Computed values

amorphous In-Ga-Zn oxide (In:Ga:Zn = 10:1:1), O atom (bonded to 3 In; to 4 In without the defect; 2.26 Å from the defect) at an O vacancy (charge +2; the missing O was bonded to 4 In; nearest metals In at 2.2 Å, In at 2.5 Å, In at 2.6 Å, In at 2.6 Å and In at 3.7 Å) by HSE06 on r2SCAN geometries (remark: such values missed their lab check; a learned potential made the glass) => ¹⁷O C_Q 5.85 MHz
amorphous form of InGaZnO4, O atom (bonded to 2 In and 1 Ga; 4.00 Å from the defect) at an O vacancy (charge +2; the missing O was bonded to 2 In and 1 Zn; nearest metals In at 2.2 Å, Ga at 2.4 Å, Zn at 2.7 Å, Ga at 3.0 Å and In at 3.0 Å) by LAK on r2SCAN geometries (remark: such values missed their lab check; a learned potential made the glass) => ¹⁷O C_Q 4.90 MHz